{"compound": "Si2GeC", "space_group": "P-4m2", "method": "GFN1-xTB (tight binding)", "density of states within about 0.4 eV of the Fermi energy [states/eV per atom]": 0.112, "highest Γ-point phonon frequency of the simulation cell [1/cm]": 491.4}
{"compound": "calcite CaCO3", "space_group": "R-3c, #167", "expt.": "formation enthalpy -1206.9 kJ/mol (298 K)", "method": "MACE-MPA-0 (machine-learned potential)", "formation energy from the elements [eV/atom]": -2.46}
{"compound": "Mg2TiGeO6", "space_group": "R3, #146", "system": "F_O (site 2 of 2), 1 in 24", "method": "r2SCAN+D3(BJ)-ATM", "net magnetic moment of the simulation cell (spin only) [μ_B]": 1, "maximum local spin moment [μ_B]": 0.414}
{"compound": "ordered Hg0.5Zn0.5S", "space_group": "P3m1, #156", "system": "In_Hg (site 2 of 3), 1 in 9", "method": "GGA-PBE", "lattice parameter a [Å]": 4.028, "lattice parameter c [Å]": 20.22, "average distance from the dopant site to its 4 nearest neighbors [Å]": 2.524, "atomic volume change ΔΩ/Ω_0 [%]": 0.934}
{"compound": "beta-tin-type InSb", "space_group": "I-4m2, #119", "expt.": "InSb (F-43m): density 5.77 g/cm³ (300 K)", "method": "GGA-PBEsol", "lattice parameter a [Å]": 5.805, "lattice parameter c [Å]": 3.171, "density ρ [g/cm³]": 7.354, "⟨d_NN⟩ [Å]": 3.009, "minimum distance between any two atoms [Å]": 3.009}
{"compound": "Cs2GeI6", "space_group": "Fm-3m", "system": "(111) surface, 13.1 Å film", "method": "MACE-MPA-0+D3(BJ) (machine-learned potential)", "surface energy γ [J/m²]": 0.15}
{"compound": "(1 0 0) TiSi surface", "space_group": "Cmmm, #65", "system": "10.9 Å film", "method": "r²SCAN", "remark": "doubtful: it includes the strain energy of another functional's geometry", "surface energy γ [J/m²]": 1.68}
{"compound": "(1 1 1) L12 ScAl3 surface", "system": "7.1 Å film", "method": "GGA-PBE", "E_vac − E_F [eV]": 4.50}
{"compound": "BiLaO3", "space_group": "R3c, #161", "method": "GGA-PBE", "atomic volume [Å3/atom]": 17.6}
{"compound": "zincblende BP", "space_group": "F-43m, #216", "system": "Hg_B, 1 in 27", "method": "r²SCAN", "lattice parameter a [Å]": 4.584, "average distance from the dopant site to its 4 nearest neighbors [Å]": 2.306, "atomic volume change ΔΩ/Ω_0 [%]": 3.465}
{"compound": "HfSiC2", "space_group": "R3m", "system": "under +2.25% of biaxial strain in the (0001) plane (on the ordered crystal's own axes)", "method": "HSE06@PBE", "calculated width of the largest electronic gap close to E_F [eV]": 2.149, "calculated energy gap between occupied and unoccupied states [eV]": 2.149}
{"compound": "PdNiGe2", "space_group": "P21/m", "system": "(010) surface, 5.2 Å film", "method": "rev-vdW-DF2", "E_vac − E_F [eV]": 4.64}
{"compound": "(0001) C40 NbSi2 surface", "space_group": "P6422, #181", "system": "13.2 Å film", "method": "PET-OMAD-S (machine-learned potential)", "surface energy γ [J/m²]": 2.13}
{"compound": "AlVSe2Te2", "space_group": "Pm, #6", "system": "freestanding sheet, 2 layers", "method": "PBE+D3(BJ)", "net magnetization [μB/atom]": 0.14}
{"compound": "MgTiO3", "space_group": "R32", "method": "GGA-PBE", "direction-averaged hole mass m_h (harmonic mean) [mₑ]": 1.125}
{"compound": "ordered W0.5Mo0.5Se2", "space_group": "C2/m, #12", "method": "PBE+D3(BJ)", "mean layer spacing [Å]": 6.378}